Computed values

compound	symmetry	case	method	remark	result
Na2Si2O5 with an amorphous structure	-	one He atom, at one cell's bottleneck, in a ring of 4 Na, 1 Si and 5 O atoms, centred 1.21 Å from the nearest atom of the undisturbed glass, closest contact He to Na 1.92 Å	PBE0-D3(BJ) on r2SCAN+rVV10 geometries	not checked against measurements; a learned potential made the glass; bonds of the glass change	barrier to permeation (highest point of the easiest path through the glass, relative to the free gas) 0.57 eV; barrier to diffusion (highest point of the easiest path through the glass, relative to the lowest site) 0.61 eV
wurtzite ZnO	P63mc	Cu on Zn's site next to Si on Zn's site, charge +1, C1 symmetry, local vibrational mode: the 2nd highest of 6	DFT (r2SCAN)	its lab check passed, but had no case like this	isotope shift of the harmonic wavenumber (³⁰Si in place of ²⁸Si at the defect's Si) -12.0 cm-1; isotope shift of the harmonic wavenumber (¹⁸O in place of ¹⁶O at an O 1.67 Å from the defect's Si) -14.9 cm-1